r2SCAN+U gives the (001) triclinic CrBaP2O7 surface [P-1] (outermost layer BaO, subsurface PO2, from the bulk band edges) an electron affinity of 1.30 eV.
RPA+ on r2SCAN's orbitals gives F_i diffusion in α-quartz germanium oxide (1+ charge state) (remark: this method missed its lab check) a migration barrier (along [0 0 1]) of 1.21 eV.
r2SCAN predicts that the (110) cubic Zn6PtIrBa2 surface [Fm-3m] (outermost layer Ba2IrPtZn2, subsurface 4 Zn) has a work function of 2.86 eV.
r2SCAN+rVV10 with HSE06 band edges predicts that selenium-site antimony in monoclinic Ba2P2Se6 (barium hexaselenohypodiphosphate) [P21/c] (site 4e at 0.33 0.52 0.26) has a zero phonon line (electron capture at charge 0) of 1.74 eV, a relaxation energy (electron capture at charge 0) of 0.33 eV, a mean phonon energy (electron capture at charge 0) of 26 meV, a lower bound on the Huang Rhys factor (electron capture at charge 0) of 12.7, a classical barrier to nonradiative capture (electron capture at charge 0) of 1.53 eV and an emission peak if radiative (electron capture at charge 0) of 1.41 eV.
r2SCAN with HSE06 band edges gives interstitial H in AgMg2GaS4 [I-42m] (in the growth that favours it most) a formation energy with Fermi level at valence band top (charge +1) of -0.08 eV, a formation energy with Fermi level at valence band top (charge 0) of 2.44 eV and a formation energy with Fermi level at valence band top (charge -1) of 4.25 eV.
r2SCAN gives the (10-14) rhombohedral RuRhSr2O6 surface [R-3] (outermost layer 2 O, subsurface Sr2RhRuO2) a filled surface states above valence top of 0.12 eV and a tensile surface stress averaged over directions of 0.4 N/m.
r2SCAN with HSE06 band edges predicts that strontium-site lithium in rhombohedral Sr6ScAlB6O18 [R-3] (in the growth that favours it most) (remark: further charges may be stable) has a formation energy with Fermi level at valence band top (charge 0) of 1.83 eV and a formation energy with Fermi level at valence band top (charge -1) of 3.44 eV.
r2SCAN with HSE06 band edges predicts that an oxygen self-interstitial in tetragonal MgCu2O4 [I41/a] has a zero phonon line (electron capture at charge +1) of 1.15 eV, a relaxation energy (electron capture at charge +1) of 0.68 eV, an emission peak if radiative (electron capture at charge +1) of 0.47 eV and an emission width at 300 K (electron capture at charge +1) of 0.47 eV.
r2SCAN predicts that the (10-11) trigonal Al2Ti4CN surface [P-3m1] (outermost layer Ti, subsurface C and, on the other side, outermost layer Al, subsurface Ti and N) has a mean surface energy of 2.16 J/m² and a mean tensile surface stress averaged over directions of 1.5 N/m.
r2SCAN+rVV10 with HSE06 band edges predicts that Li on Hg's site in Mg3HgSe4 [P-43m] (in the growth that favours it most) (remark: further charges may be stable) has a formation energy with Fermi level at valence band top (charge +1) of 1.27 eV, a formation energy with Fermi level at valence band top (charge 0) of 1.01 eV and a formation energy with Fermi level at valence band top (charge -1) of 1.64 eV.
r2SCAN predicts that NbV2O7 [Pa-3] has a formation energy of -2.66 eV per atom.
r2SCAN gives the (100) cubic Ir2Sr surface [Fd-3m] (outermost layer 2 Ir, subsurface Sr and, on the other side, outermost layer Sr, subsurface 2 Ir) a mean surface energy of 1.59 J/m² and a mean tensile surface stress averaged over directions of 1.5 N/m.